| Formula | Case | Method | Remark | ΔE, separated reactants → adsorbed products [eV] |
|---|---|---|---|---|
| bare (0001) face of ruthenium | reaction Ru(PhEt)(Et-chd) → Ru(PhEt)* + Et-chd* (Ru(PhEt)(Et-chd) = (1-ethyl-1,4-cyclohexadiene)(ethylbenzene)ruthenium), 1.01 nm² supercell | rev-vdW-DF2//r2SCAN+rVV10 | not checked against measurements | -4.20 |